## W at the Mo(110)/TiN(111) coincidence interface with Ti-terminated TiN, most stable site, one solute atom per 0.98 nm², matched at 14:13 surface cells, rotated by 0.8°, TiN strained by 0.2% and -2.7%
r²SCAN results
remark: an idealized interface, with no sites tried inside the TiN
shortest W-Mo distance from the solute: 2.67 Å
Bader charge of the W solute: -0.15 e
Hirshfeld magnetic moment of the W solute: 0.00 μB
Voronoi volume of the W solute: 15.6 Å³

## W segregant at the Σ3 (112)[1-10] STGB in bcc Mo, most stable site, one solute atom per 0.73 nm²
r²SCAN results
shortest W-Mo distance from the solute: 2.73 Å
Bader charge of the W solute: -0.17 e
Voronoi volume of the W solute: 16.2 Å³